Simulation summary

[HSEsol] monoclinic SrSeO3 (space group P21/m): calculated band gap = 4.99 eV
[MACE-MPA-0 (machine-learned potential)] VGa2 (space group P6222): bulk modulus = 123 GPa